- am-InGaZnO₄, O atom (bonded to 1 In and 2 Zn; to 1 In and 3 Zn without the defect; 3.24 Å from the defect) at an O vacancy (charge +2; the missing O was bonded to 2 Ga and 1 Zn; nearest metals Zn at 1.6 Å, Ga at 2.3 Å, Ga at 2.3 Å, Ga at 2.6 Å and Ga at 3.2 Å): r2SCAN (remark: such values missed their lab check; a learned potential made the glass) ¹⁷O quadrupole coupling constant (C_Q) 4.54 MHz, EFG tensor asymmetry 0.56